Simulation summary

Calculations on the (101̄0) 2H-aluminum monophosphide surface (film 6.7 angstroms in thickness) with r²SCAN yield a theoretical lowest direct band-gap energy E_dir of 2.597 eV. Measurements on bulk AlP (zincblende, F-43m) find a smallest direct gap of 3.63 eV (at zone centre, extrapolated to 0 K).
Calculations on the (010) orthorhombic BaAg₂SnS₄ surface (I222, orthorhombic) (film 7.1 angstroms in thickness) with r²SCAN yield a theoretical lowest direct band-gap energy E_dir of 2.049 eV.
Calculations on rhombohedral BAlAsSb (R3m, rhombohedral) with PBE+rVV10L yield a theoretical lowest direct band-gap energy E_dir of 1.051 eV.
Calculations on the (100) tetragonal ordered Sn₀.₅Si₀.₅O₂ surface (P4̄2₁m, tetragonal) (film 11.3 angstroms in thickness) with HSE06+D3(BJ)-ATM yield a theoretical lowest direct band-gap energy E_dir of 3.635 eV.